First-principles data

Vanadium on the Al site in tetragonal copper dialuminide (I4/mcm) was studied in optB86b-vdW on r2SCAN geometries, where its μ(V) equals 1.76 μ_B.